Q: What does DD-RSH-CAM give for monoclinic C$_2$LaLiO$_6$ (space group C2/c, No. 15)?
A: The theoretical widest gap in the density of states around E$_F$ is 9.557 eV and the theoretical electronic gap between occupied and empty levels is 9.557 eV.

Task: estimate the SCAN0 result for chalcopyrite zinc tin diarsenide (space group I-42d, No. 122).
Answer: theoretical widest gap in the density of states around E$_F$ 1.289 eV and theoretical electronic gap between occupied and empty levels 1.289 eV
In the lab, it shows a band gap of 0.73 eV.

Q: What does HSE06 give for the Cu$_{i}^{×}$ defect in orthorhombic Br$_3$CuRb$_2$ (space group Pnma, No. 62) (supercell of 48 atoms)?
A: The theoretical widest gap in the density of states around E$_F$ is 2.317 eV, the theoretical electronic gap between occupied and empty levels is 0.729 eV, the total magnetic moment per cell is 1 μB and the max. atomic spin moment m$_s$ is 0.229 μB.

Task: estimate the PBEsol0 result for the Ga$_{Sn}$ defect (site 1 of 4) in tetragonal Mg$_3$O$_8$Sn$_5$ (space group P4mm, No. 99) (1 out of 10).
Answer: theoretical widest gap in the density of states around E$_F$ 1.598 eV, theoretical electronic gap between occupied and empty levels 1.598 eV, total magnetic moment per cell 1 μB and max. atomic spin moment m$_s$ 0.126 μB